Calculated properties

Formula  Space group  Case  Method  Result
BaSrCd2  R3m  on the lattice of BaSrZn2  r²SCAN+SOC  calculated band gap 0.00 eV
Fe-Ir compound Fe5Ir  Cmmm  -  N12  calculated band gap 0.00 eV
BaPb  P63/mmc  -  HSE06  calculated band gap 0.00 eV
Mo-Ni compound MoNi2  P6/mmm  -  r2SCAN  density of states within about 0.2 eV of the Fermi level 0.829 states/eV per atom; mean Fermi velocity 4.203 10⁵ m/s
Hf-Ni compound HfNi3  Pmmn  -  r2SCAN  density 11.59 g/cm³; mean distance to the nearest neighbour 2.510 Å; lattice constant a 4.138 Å; lattice constant b 5.201 Å; lattice constant c 4.721 Å; mean distance from the Hf site to its 12 nearest neighbours 2.656 Å
rubidium silver chloride Rb2AgCl  Cmcm  -  r2SCAN  volume 38.7 Å³/atom
V12SnAs3  Fm-3  -  r2SCAN  formation energy -0.41 eV/atom
Ta3N5  Cmcm  +3% uniaxial strain along [100]  PET-OMAD-S (machine-learned potential)  energy relative to the unstrained cell 9.101 meV/atom; uniaxial stress, positive in tension 7.746 GPa